Calculated properties

Task: estimate the r2SCAN result for InHgPSe (R3m, No. 160).
Answer: enthalpy of formation -0.33 eV/atom

Q: What does r2SCAN give for a (116)-oriented PdNb2 surface (I4/mmm, No. 139)?
A: The surface energy σ is 2.05 J/m².

Q: What does r²SCAN+rVV10 give for Sc4Se3S2 (C2/m, No. 12)?
A: The enthalpy of formation is -2.06 eV/atom.

Q: What does r2SCAN give for LuCu4Al8 (I4/mmm)?
A: The theoretical density is 5.59 g/cc, the ΔE vs. competing phases is 1 meV atom⁻¹, the cohesive energy per atom is 4.06 eV/atom and the total DOS at the Fermi energy is 0.26 per eV per atom.

Task: estimate the HSE06 result for Al2GaTe3 (C2/m, No. 12).
Answer: volume 34.3 Å³ per atom

Task: estimate the r2SCAN result for KMg5Ga3 (Cmcm).
Answer: enthalpy of formation -0.08 eV/atom

Task: estimate the derived from AMSET without the carriers' screening of phonons (r²SCAN's bands fitted to HSE06's, with spin-orbit coupling), and from the phonons' Boltzmann equation (r²SCAN) result for Zn2TeSe (I-42d).
Answer: peak p-type ZT at 900 K with the lattice thermal conductivity scaled from 300 K 0.349

Q: What does AMSET without the carriers' screening of phonons (r²SCAN's bands fitted to HSE06's, with spin-orbit coupling) give for HgAg2GeSe2S2 (C2, No. 5)?
A: The AMSET-calculated electron mobility μe at 600 K is 129 cm² V⁻¹ s⁻¹, the maximum n-type power factor at 600 K (AMSET) is 3.8 μW/(cm K²), the thermoelectric power from AMSET for 10¹⁹ electrons/cm³ at 600 K is -148 uV/K, the zT_max (n-type, 600 K, assumed κ_lat) is 0.19, the AMSET-calculated n-type mobility at 600 K along the axis with the second-highest mobility is 134 cm² V⁻¹ s⁻¹ and the electron POP scattering rate at 600 K (undoped crystal) is 89.8 per ps.

Q: What does r2SCAN give for AlRh2Ca2 (Immm, No. 71)?
A: The volume is 20.4 Å³ per atom.

Task: estimate the r2SCAN result for Ga3Co2 (P-3m1, No. 164).
Answer: calculated band gap 0.00 eV

Task: estimate the r2SCAN result for CrMn2I4Br2 (C2/m, No. 12).
Answer: bulk modulus B0 13 GPa

Q: What does r2SCAN give for Zn4CdTe5 (P3m1, No. 156)?
A: The bulk modulus B0 is 47 GPa.